Simulation summary

crystal & symmetry & functional & atomic volume [Å³/atom] \\
\hline
strontium nitride & R-3c & PET-OMAD-S (machine-learned potential) & 21.9 \\